Computed values

gaseous TiH3(SH), name: trihydrido(sulfanyl)titanium | PBE0-D3(BJ)//ωB97X-D3(BJ) (remark: not checked against measurements) | IE_v 10.40 eV | IP_ad (cation rearranges during geometry optimization) 7.44 eV | electron affinity (vertical) 1.46 eV | EA_ad 1.93 eV | anion VDE 2.16 eV
gaseous Si(allyl)H3, name: (allyl)silane | B2GP-PLYP-D3(BJ)//ωB97X-D3(BJ) (remark: not checked against measurements) | IE_v 9.40 eV | adiabatic ionization energy (AIE) 8.78 eV